DFT results

Within r2SCAN+rVV10, titanium telluride (Ti5Te6) [P-3m1, no. 164] is found to have a crystal density of 6.38 g/cc, an energy relative to competing phases of 19 meV/atom, a cohesive energy (E_coh) of 4.44 eV/atom and a DOS at E_F of 0.56 per eV per atom.
calcium manganese nitride (CaMn2N2) [P-3m1, no. 164] was studied in DFT-r2SCAN, where its crystal density equals 4.68 g/cc, its energy relative to competing phases equals 63 meV/atom and its cohesive energy (E_coh) equals 4.36 eV/atom.
Within r2SCAN+D4, Nb2VTeSe8 [P21/m, no. 11] is found to have a crystal density of 6.17 g/cc, an energy relative to competing phases of 60 meV/atom and a DOS at E_F of 0.22 per eV per atom.
iron scandium iridium oxide (Fe2ScIrO6) [P-3m1, no. 164] was studied in DFT-r2SCAN, where its crystal density equals 6.69 g/cc, its energy relative to competing phases equals 103 meV/atom and its cohesive energy (E_coh) equals 5.67 eV/atom.
Within DFT-r2SCAN, HB3O5 [P21] is found to have a crystal density of 2.95 g/cc, an energy relative to competing phases of 42 meV/atom and a cohesive energy (E_coh) of 6.17 eV/atom.
Within r2SCAN+U+rVV10, Ti2As2O7 [C2/c, no. 15] (ISPIN = 1) is found to have a crystal density of 4.43 g/cc.
Within DFT-r2SCAN, francium dysprosium aluminum oxide (FrDy2AlO5) [P212121, no. 19] is found to have a crystal density of 8.18 g/cc and an energy relative to competing phases of 202 meV/atom.
Within r2SCAN+rVV10, yttrium rhodium osmium sulfide (YRhOsS5) [C2/m, no. 12] is found to have a crystal density of 6.58 g/cc, an energy relative to competing phases of 97 meV/atom, a cohesive energy (E_coh) of 5.33 eV/atom and a DOS at E_F of 0.14 per eV per atom.
barium gallium selenide (Ba2GaSe3) [C2, no. 5] was studied in DFT-r2SCAN, where its crystal density equals 5.02 g/cc, its energy relative to competing phases equals 133 meV/atom, its cohesive energy (E_coh) equals 4.11 eV/atom and its DOS at E_F equals 0.04 per eV per atom.
Within r2SCAN+U, NiGaO3 [P21/m] is found to have a crystal density of 5.47 g/cc and an energy relative to competing phases of 37 meV/atom.
Ti3VN4 [P63/mmc] (no spin) was studied in DFT-r2SCAN, where its crystal density equals 5.62 g/cc, its cohesive energy (E_coh) equals 6.46 eV/atom and its DOS at E_F equals 0.618 per eV per atom.
Sc3In3N2O2F20 [P1] was studied in DFT-r2SCAN, where its crystal density equals 3.44 g/cc, its energy relative to competing phases equals -3 meV/atom and its cohesive energy (E_coh) equals 4.66 eV/atom.